We ran PBE0-D3(BJ)//ωB97X-D3(BJ) on the electron-impact fragmentation of NClBr gas into the cation NCl⁺ and the atomic anion Br⁻ (remark: not checked against measurements) and found that its thermochemical threshold Eth(0 K) is 9.23 eV.
When the (650) facet of cubic copper (Fm-3m) (unreconstructed, vicinal to (110)) is calculated with r2SCAN+rVV10 on rescaled PBEsol geometries (remark: not checked against measurements), the γ_surf is 2.14 J/m^2. Experimentally, Cu (Fm-3m) has a mean surface energy of 1.67 J/m² (solid-vapour, used for boundary data at 1065 C).
We ran DLPNO-CCSD(T)/CBS//B3LYP-D4 plus ωB97M-V/SMD solvation on the aqueous cleavage of the Si-N bond of Si(OH)3-N(SiH3)2 (a cluster model of silicon nitride) by HF with H3O⁺ (3 further explicit waters, etchant at 1 mol/L, its parts already together, associative path) (remark: this method missed its lab check; ωB97M-V's Si-N barriers are far below those from measured etch rates) and found that its Gibbs energy of activation at 25 °C taken as the largest increase from the reactants or any preceding minimum is 59.2 kJ/mol and its log10 of the per-bond transition state theory rate in s⁻¹ at 25 °C with 1 M preformed etchant complex is 2.4.
We ran rev-vdW-DF2//r2SCAN+rVV10 on the removal of one surface atom as AgI(g) on silver (111) surface, bare before adsorption, with 4.6 × 10¹⁴ I atoms/cm² adsorbed (0.86 nm² cell) (remark: not checked against measurements; an upper bound) and found that its E_removal (easiest site found, any ligands from the surface) is 3.33 eV.
When the reaction [CH3O3S]* + HfCp(NMe2)3 → NMe2* + [CH3O3S]Hf(C5H5)(NMe2)2* (HfCp(NMe2)3 = (cyclopentadienyl)tris(dimethylamido)hafnium) at a full inhibitor layer of methanesulfonic acid (bound by MeSO3H → CH3SO3* + ½ H2; 5.7 per nm²), less one molecule per cell, on clean Ru(0001) (1.57 nm² cell, gas at 10 Pa) is calculated with transition-state theory on rev-vdW-DF2//r2SCAN+rVV10 (remark: not checked against measurements; from a constrained structure, not a true saddle; the final products' energy is unknown; with estimated vibrations), the log10(net TOF / s⁻¹) at 150 °C, without competing reactions is -36.9, the log10(net TOF / s⁻¹) at 250 °C, without competing reactions is -31.2 and the log10(net TOF / s⁻¹) at 350 °C, without competing reactions is -27.3.
When the gas-phase addition pathway from MoOF4 + SiH2Cl2 to Mo(SiH2ClO)ClF4 is calculated with CCSD(T)//ωB97X-D3(BJ) (remark: not checked against measurements; its basis overbinds saddles with such heavy atoms, so the barrier is probably too low), the ΔH‡(298 K) relative to separated reactants on the singlet surface is 123.9 kJ/mol.
We ran r2SCAN+rVV10 on tricarbonyl(cycloheptatriene)molybdenum adsorbed on a full inhibitor layer of butylphosphonic acid (bound by BuPO3H2 + OH* → PC4H10O3* + H2O; 3.4 per nm²), less one molecule per cell, on OH-terminated amorphous SiO2 (4.1 OH nm⁻²) (1.45 nm² cell) (remark: one patch of a glass that a learned potential made; the slab has a lower form) and found that its shortest distance from the molecule's H to an inhibitor's O is 2.22 Å, its elevation of the precursor's Mo above the highest non-hydrogen atom of the undisturbed layer is -2.1 Å and its Bader net charge of the adsorbate is 0.00 e.
We ran CCSD(T)//ωB97X-D3(BJ) on GaF3 + SiH2Cl2 → GaHF2 + SiHCl2F (gas-phase ligand exchange) (remark: not checked against measurements; its basis overbinds saddles with such heavy atoms, so the barrier is probably too low) and found that its ΔH‡(298 K) relative to separated reactants on the singlet surface is 8.0 kJ/mol.
When an O atom (bonded to 3 In at 2.05 to 2.11 Å) in amorphous In-Ga-Zn-O (In:Ga:Zn = 4:2:3) (defect-free, quenched sample 2) is calculated with HSE06 on r2SCAN geometries (remark: such values missed their lab check; a learned potential made the glass), the electric quadrupole coupling constant C_Q of the O-17 nucleus is 6.04 MHz.
When the Σ33 [1-10](225) symmetrical tilt grain boundary in face-centered cubic iridium is calculated with DFT-PBEsol (remark: the same calculation in r2SCAN missed its lab check), the grain boundary energy is 1.388 J/m^2.
We ran DFT-r2SCAN on polar orthorhombic (Pca21) Hf0.5Zr0.5O2 with Fe on 6.25% of the cation sites and compensating vacancies on 1.56% of the O sites (stress-free, one quasi-random Hf15Zr15Fe2O63 cell, uniform polarization reversal through the tetragonal structure) (remark: the same calculation in r2SCAN+rVV10 missed its lab check; the tetragonal structure is distorted; real films switch at far lower fields) and found that its theoretical intrinsic coercivity from the steepest slope of the polarization-reversal path, forward is 11.9 MV/cm and its backward-switching intrinsic Ec, from the steepest gradient of the energy–polarization path is 10.7 MV/cm.
We ran DFT-r2SCAN on Al migration by the interstitial mechanism in zinc-blende GaAs (F-43m) (path: the lowest for long-range travel, charge +3) (remark: this method missed its lab check) and found that its Em(ΔV/V0 = -1.5%, hydrostatic strain) is 0.929 eV, its Em(ΔV/V0 = +1.5%, hydrostatic strain) is 0.923 eV, its minimum hopping barrier among orientations at ε_biaxial = -2% in the (001) plane is 0.924 eV, its minimum hopping barrier among orientations at ε_biaxial = +2% in the (001) plane is 0.908 eV, its lowest migration barrier over all orientations with uniaxial stress along [110] giving -1% strain is 0.920 eV and its lowest migration barrier over all orientations with uniaxial stress along [110] giving +1% strain is 0.918 eV.
When the reaction [C2H3O2]* + Mo(NMe2)4 → NMe2* + [C2H3O2]Mo(NMe2)3* (Mo(NMe2)4 = tetrakis(dimethylamido)molybdenum) at a full inhibitor layer of acetic acid (bound by AcOH → C2H3O2* + ½ H2; 7.4 per nm²) on bare W(110) (1.48 nm² cell, gas at 10 Pa) is calculated with transition-state theory on r2SCAN+rVV10 (remark: not checked against measurements; from a constrained structure, not a true saddle; with estimated vibrations), the log10 of the prefactor of the reaction from the adsorbed state in s⁻¹ at 250 °C is 8.6 and the decadic logarithm of the rate coefficient in s⁻¹ for reaction out of the adsorbed state at 250 °C is -71.8.
We ran r2SCAN+rVV10 on a freestanding HfO2 membrane with (100) faces and 7 cation layers, derived from the polar oIII polymorph (Pca2_1) (polar axis c, bare) (remark: not checked against measurements) and found that its mean bond length of surface oxygen with 2 cation neighbours is 2.01 Å, its mean Bader charge qB of μ_2-O at the surface is -1.27 e, its mean bond length of surface oxygen with 3 cation neighbours is 2.07 Å, its mean Bader charge qB of μ_3-O at the surface is -1.30 e, its mean bond length of surface oxygen with 4 cation neighbours is 2.22 Å and its mean Bader charge qB of μ_4-O at the surface is -1.34 e.
We ran DFT-HSE06 on an O vacancy near the interface of a SiO2 layer on the polar faces of GaN (4.8 Å into the amorphous SiO2 from interface 2, the N face, (000-1), of GaN against SiO2, at a site bonded to 2 Si) (remark: one site in one model; a nearby site is lower; a lower state of another sort isn't counted; this method missed its lab check) and found that its disproportionation energy U_eff for 2 D^q → D^(q+1) + D^(q−1), q = +1 is -0.51 eV.
When gaseous RuH (name: ruthenium monohydride) is calculated with PBE0-D3(BJ)//ωB97X-D3(BJ) (remark: not checked against measurements), the vertical electron affinity (VEA) is 0.59 eV, the adiabatic electron affinity is 0.60 eV and the VDE (anion) is 0.59 eV.
We ran scalar-relativistic Hartree-Fock on an isolated system of one neutral lutetium atom and one neutral gold atom (lowest electronic state found, spin-unrestricted) (remark: unlike r2SCAN's) and found that its number of excess majority-spin electrons at a distance of 0.45 Å is 0.00, its number of excess majority-spin electrons at a distance of 0.6 Å is 2, its number of excess majority-spin electrons at a distance of 0.7 Å is 4 and its number of excess majority-spin electrons at a distance of 1.6 Å is 2.
When S substituting for Mo at the (114)[1-10] symmetric tilt grain boundary in C11b MoSi2 (substituting for Mo 2.6 Å from the boundary plane, one solute atom per 0.81 nm²) is calculated with DFT-r2SCAN (remark: not checked against measurements), the energy change on moving the solute from a substitutional site in bulk MoSi2 to the segregation site is -1.15 eV.
We ran ωB97M-V//ωB97X-D3(BJ) on the gas-phase dissociation CoCl(CO)⁻ → Co(CO) + Cl⁻ (remark: not checked against measurements; unsure, as CCSD(T) disagrees; spin-contaminated) and found that its dissociation energy at 0 K is 2.77 eV.
When aqueous [Al(C5H7O2)2(H2O)2]⁺ (octahedral, singlet, ligand bound by 4 carbonyl O; ligand, in any protonation state: acetylacetonate) is calculated with ωB97M-V/SMD//B3LYP-D4 with no outer waters, the Al charge in Knizia's intrinsic atomic orbital scheme is 1.45 e, the mean intrinsic atomic orbital charge per acetylacetonate ligand is -0.43 e, the average intrinsic atomic orbital (IAO) charge per coordinated water molecule is 0.20 e and the IAO charge on the most positive H is 0.447 e.
When the gas-phase reaction Ir(Me-amd)(C2H4)2 → Ir(Me-amd)(C2H4) + C2H4 (Me-amd: N,N'-dimethylacetamidinato) is calculated with ωB97M(2)//PBE0-D3(BJ) (remark: not checked against measurements), the ΔH_diss(298 K) of the bond is 219.9 kJ/mol.
When a defect pair of N replacing O and Si replacing Ga in monoclinic indium gallium zinc oxide (P2/m) (Ga and Zn ordered in rows, charge +1, C1 symmetry, local vibrational mode: the 2nd highest of 4, shared by the defect's N and Si) is calculated with DFT-r2SCAN (remark: its lab check passed, but had no case like this), the ²⁸Si→³⁰Si isotope shift of the harmonic frequency for the defect's Si atom is -11.1 cm-1, the ν_harm(¹⁵N) − ν_harm(¹⁴N) for isotopic substitution of the defect N is -6.5 cm-1 and the harmonic isotopic shift on replacing ¹⁶O with ¹⁸O at a site 1.67 Å from the defect's Si is -10.2 cm-1.
We ran r2SCAN+rVV10 on rutile TiO2 with 1 Sc for Ti and 1 Sb for Ti in 8 formula units (lowest arrangement found, stress-free, space group C2/m) (remark: not checked against measurements) and found that its VBM O fraction is 0.98, its fraction of Ti character at the bottom of the conduction band is 0.78, its fraction of O character at the bottom of the conduction band is 0.14 and its fraction of Sb character at the bottom of the conduction band is 0.07.
We ran rev-vdW-DF2 on cyclo[C(CH2)CHCHCHCH]_ads → cyclo[C(CH)CHCHCHCH]_ads + H_ads at the rhodium (111) surface (remark: this method missed its lab check) and found that its intrinsic activation energy of the surface step, from the adsorbed reactant is 0.96 eV and its transition-state energy relative to the gas-phase reactant is -2.73 eV.
We ran rev-vdW-DF2 on CH3C(CH)NCCHN on Co/Si-terminated CoSi(100) (remark: this method missed its lab check) and found that its ΔEf (vs. CH4(g), NH3(g), H2(g)) is 6.38 eV.
When heavily germanium-doped ZnO (P63mc, 6.25% of the zinc replaced, 2.6×10²¹ dopant atoms/cm³) (periodic array of neutral dopants, at the undoped r2SCAN lattice, no spin-orbit coupling) is calculated with DFT-r2SCAN (remark: not checked against measurements; one dopant per cell can't show mixed charge states), the ratio of free-carrier concentration in the host bands to dopant concentration is 0.00.
When polar orthorhombic (Pca21) HfO2 with Si on 6.25% of the cation sites, with the dopants filling adjacent cation planes in turn, normal to the polar phase's b axis (stress-free, Hf30Si2O64 cell, uniform polarization reversal through the tetragonal structure) is calculated with r2SCAN+rVV10 (remark: not checked against measurements), the ΔE between final and initial polarization states, E_final − E_initial, with dopants kept on their original sites is 0.4 meV per formula unit and the c-axis spontaneous polarization, half the polarization change on switching is 42.0 μC/cm².
When a short-circuited SrRuO3/BaTiO3/SrRuO3 (001) capacitor with a tetragonal P4mm film and SrO-terminated electrodes (17 cation planes thick, ending in TiO2, cubic perovskite SrRuO3 strained to fit the film, abrupt single-domain model, with Zr in place of all the outermost cations at its top interface, polarized toward the top interface, planes counted from the interface that the polarization points away from) is calculated with r2SCAN+rVV10 (remark: not checked against measurements), the polar cation–anion off-centring along the film normal in cation layer 13 is 0.12 Å, the polar cation–anion off-centring along the film normal in cation layer 14 is 0.10 Å, the polar cation–anion off-centring along the film normal in cation layer 15 is 0.11 Å, the polar cation–anion off-centring along the film normal in cation layer 16 is 0.11 Å and the polar cation–anion off-centring along the film normal in cation layer 17 is 0.20 Å.
When substitutional Au on the Zr site in amorphous Zr61Ni39 (mean over sites) is calculated with RPBE on r2SCAN geometries (remark: not checked against measurements; a learned potential made the glass; only 2 sites gave a value), the substitution energy with bulk Au and bulk Zr as reference states is -0.26 eV.
When the gas-phase reaction TiCp2Et2 → TiCp2HEt + C2H4 is calculated with transition-state theory on PBE0-D3(BJ) (remark: not checked against measurements), the lg(k∞/s⁻¹) at T = 200 °C is -1.9, the lg(k∞/s⁻¹) at T = 300 °C is 0.7 and the lg(k∞/s⁻¹) at T = 400 °C is 2.5.
We ran DFT-r2SCAN on Mg segregant at the N-terminated Cu(111)/TiN(111) coincidence interface (one solute atom per 0.66 nm², matched at 4:3 surface cells, rotated by 30°, TiN strained by -2.4% and -2.4%) (remark: not checked against measurements; an idealized interface, with no sites tried inside the TiN; the two sides sheared, so it depends on the coverage) and found that its lowest segregation energy, referenced to a substitutional site in bulk Cu (negative values favour segregation) is -1.10 eV.
We ran DFT-HSE06 on Sn-doped monoclinic Hf0.5Zr0.5O2 (P21/c) with 6.25% of cation sites substituted (stress-free, one quasi-random Hf15Zr15Sn2O64 cell) (remark: not checked against measurements) and found that its shortest edge length of the pseudo-cubic unit cell is 5.137 Å, its intermediate pseudocubic lattice parameter is 5.172 Å and its length of the longest pseudocubic cell edge is 5.325 Å.